{"formula": "monoclinic Cu2 Ga2 Se3 Te1", "sg": "C2, no. 5", "case": "+2.4% shear strain between [100] and [010]", "xc": "HSE06", "remark": "without LO-TO splitting", "top zone-centre optical mode [cm^-1]": 244}
{"formula": "TiRh3", "sg": "Pm-3m", "xc": "GAM", "remark": "without LO-TO splitting", "top zone-centre optical mode [cm^-1]": 235}